Calculated properties

dissociative electron attachment to gas-phase SO2Br2 yielding SO2Br⁻ + Br by CCSD(T)//ωB97X-D3(BJ) (remark: not checked against measurements) => thermochemical threshold E_th(0 K) -2.37 eV
a-Si3N4 slab terminated by NH2 (4.3 nm⁻²) and NH (4.3 nm⁻²), RuO4 adsorbed on a full inhibitor layer of butanoic acid (bound by nPrCOOH + NH2* → C4H7O2* + NH3; 4.3 per nm²), less one molecule per cell,, 1.16 nm² supercell by transition-state theory on rev-vdW-DF2//r²SCAN+rVV10 (remark: not checked against measurements; one patch of a glass that a learned potential made; the slab has a lower form; with estimated vibrations) => Arrhenius activation energy for molecular desorption (250 °C) 0.28 eV, log10 of the molecular desorption rate constant in s⁻¹ at 150 °C 12.0, log10 of the molecular desorption rate constant in s⁻¹ at 250 °C 12.7
hydroxylated α-Al2O3(0001) surface with 15.3 bridging OH groups per nm², O atom (in C3H8AlO2; bonded to H and Al) of the adsorbed product of the step O-AlMe(OiPr)* + H2O → O-Al(OH)(OiPr)* + CH4 (earlier: AlMe2(OiPr) monomer binds at O-H and loses Me as CH4), at a coverage of 0.73/nm² by r²SCAN ΔSCF on r²SCAN+rVV10 geometries (remark: its lab check passed, but had no case like this; the product may have lower forms) => O 1s BE (vs. E_vac of the adsorbate-free surface, one-point calibration to experiment) 535.32 eV, XPS chemical shift of O 1s from the substrate component 1.08 eV, initial-state contribution to the O 1s core-level shift relative to the substrate peak -0.03 eV, relaxation contribution to the O 1s chemical shift with respect to the substrate peak 1.11 eV
a single Cu adatom on Mo(110) with Ta in a quarter of its top layer by r²SCAN+rVV10 (remark: this method missed its lab check on metal adatoms; the added element's arrangement is assumed) => E_ad, free-atom reference (negative for exothermic adsorption) -3.849 eV
the gas-phase reaction Mo(MeCp)(CO)2(NO) + H2 → MoH(CO)2(NO) + MeCpH by transition-state theory on PBE0-D3(BJ) (remark: not checked against measurements; the saddle lies below the separated products; oxidative addition wasn't searched) => log10 k_eff (s⁻¹) per molecule at 100 Pa co-reactant pressure and 200 °C -22.9, log10 k_eff (s⁻¹) per molecule at 100 Pa co-reactant pressure and 300 °C -17.1, log10 k_eff (s⁻¹) per molecule at 100 Pa co-reactant pressure and 400 °C -13.0
diamond cubic Si, substitutional C dopant adjacent to a substitutional Ga dopant, charge -1, atom: Si with 3 Si at 2.34 to 2.37 Å and 1 Ga at 2.44 Å, 2.4 Å from the defect by PBEsol ΔSCF on r²SCAN geometries (remark: such values missed their lab check; one k-point can split like atoms by about 0.3 eV; the frozen core may make Si's shifts 10 to 20% too large) => Si 2p binding energy shift with respect to the pristine bulk -0.62 eV
gas-phase dissociative ionization e⁻ + GaMe2(OSiMe3) → GaMe2⁺ + OSiMe3 + 2 e⁻ by B2GP-PLYP-D3(BJ)//ωB97X-D3(BJ) (remark: not checked against measurements) => thermochemical threshold E_th(0 K) 10.86 eV
H⁺ release from [Ga(C2H7NO)(H2O)4]³⁺ to form [Ga(C2H7NO)(OH)(H2O)3]²⁺ in aqueous solution, ligand, in any protonation state: ethanolamine by ωB97M-V/SMD//B3LYP-D4 with 12 explicit outer waters (remark: this method missed its lab check; the method's mean absolute error on like measurements is 1.6 log units) => pK_a at 25 °C 3.1, Δ_rG° at 25 °C 17.5 kJ/mol
amorphous SiO2 with 4.1 OH/nm², reaction O-SiH2(NHtBu)* + H2O → O-SiH2(OH)* + tBuNH2 (co-reactant's ligand exchange; following O-H* + SiH2(NHtBu)2 → O-SiH2(NHtBu)* + tBuNH2; the grafted Si is bonded to one O of the surface), 1.45 nm² surface cell by HSE06-D3(BJ)//r²SCAN+rVV10 (remark: r2SCAN+rVV10 missed its lab check on barriers; a higher saddle may lie on the way; one patch of a glass that a learned potential made; the by-product is still bonded) => backward barrier from the adsorbed products 0.16 eV
ZnGaInO4 in P2/m, monoclinic, Al on the Ga site adjacent to an O vacancy defect, row-ordered Ga/Zn, charge state +2, C1 symmetry by RPBE at r²SCAN's lattice (remark: the structure may be metastable in r2SCAN) => average distance between the defect Al atom and 3 neighboring O atoms 1.759 Å
single Co atom on S-deficient freestanding monolayer 1T-TiS2, with a closest pair of S atoms removed from the top and bottom surfaces, where the adatom comes to rest by r²SCAN+rVV10 => Bader charge on the Co atom 0.43 e, m_Hirshfeld(Co) 1.53 Bohr magnetons, total spin moment of the cell 3 Bohr magnetons, closest Co–S distance 2.09 Å, closest Co–Ti distance 2.59 Å
PdSi in Pnma, 0.2 at.% excess Pd by r²SCAN + dilute-defect thermodynamics (remark: this method missed its lab check on diffusion in compounds) => apparent activation energy for a-axis diffusion by the Si vacancy mechanism at 300 °C, vacancy formation plus migration 1.11 eV, total effective diffusion barrier (formation + migration) for Pd_i along [100] at 300 °C 2.82 eV
Al-doped monoclinic ZrO2 (P21/c) with Al on 6.25% of cation sites and charge-compensating vacancies on 1.56% of O sites, epitaxial constraint: polar phase (001), biaxial strain +1%, orientation of lowest energy for this phase, 1 SQS, Zr30Al2O63 by PBEsol (remark: not checked against measurements) => tr(ε^S)/3 (static, relative) 19.6, ε_r,⊥ (static, clamped), long axis and twofold axis in the film's plane 22.6, ε_∞ (mean) 5.16, ε_min^S (static, smallest principal value) 16.5, intermediate principal value of the clamped static dielectric tensor 19.5, maximum principal value of the clamped static dielectric tensor (constant strain) 22.7
6-cation-layer unsupported (001) slab of anatase TiO2 (space group I41/amd), 2×2 cell, with 3 × (O replaced by 2 F) on each face per 57 Å² cell by r²SCAN+rVV10 (remark: not checked against measurements; these methods wrongly put other TiO2 phases below rutile) => energy relative to the bulk rutile (P42/mnm) phase and free HF and H2O at 0 K -105.6 meV per cation, E_rel of the parent bulk (ref. bulk rutile, P42/mnm) -4.3 meV per cation
free pair of neutral yttrium and zirconium atoms, energies in the center-of-mass system, classical scattering by the repulsive branch of the lowest state identified by scalar-relativistic r²SCAN (remark: not checked against measurements) => transport cross section at 100 eV 4.89 Å², transport cross section at 300 eV 3.10 Å², transport cross section at 1000 eV 1.66 Å², transport cross section at 3000 eV 0.859 Å²
clean Si-terminated Ge(001)-(2×1), reaction SiHCl3(g) → SiHCl2* + Cl* (dissociative adsorption; the two halves go to facing atoms of two dimer rows) at whichever two nearby dimer atoms give the lowest path (bare Si and bare Si), 2.56 nm² surface cell by r²SCAN+rVV10 => transition-state interatomic distance of the Si–Si bond made in the reaction 3.09 Å, transition-state interatomic distance of the Cl–Si bond made in the reaction 2.45 Å, d(Si–Cl) at the TS (bond cleaved) 2.18 Å, lower-bound estimate of the transition structure's imaginary frequency 102 cm⁻¹